Computed values

With PET-OMat-S (machine-learned potential), we obtain for WPtNi2Ge2 (No. 99) (remark: without LO-TO splitting) a highest-frequency Γ mode without LO–TO splitting of 279 cm^-1.

Calculations on Mn3Ni7 (No. 12) with PBEsol (remark: not the ground state; without LO-TO splitting) yield a highest-frequency Γ mode without LO–TO splitting of 297 cm^-1.

Calculations on In3Ga4P6As (No. 160) with PET-OMAD-S (machine-learned potential) (remark: without LO-TO splitting) yield a highest-frequency Γ mode without LO–TO splitting of 363 cm^-1.

Calculations on C4F12O5Sb2 (No. 15) (at 2 GPa) with HSE06+D3(BJ) (remark: without LO-TO splitting) yield a highest-frequency Γ mode without LO–TO splitting of 1715 cm^-1.